{"formula": "hexagonal N2 Ta1 V1", "sg": "P-6m2, No. 187", "case": "(10-10)-oriented surface", "xc": "r2SCAN", "surface energy [J/m2]": 3.06}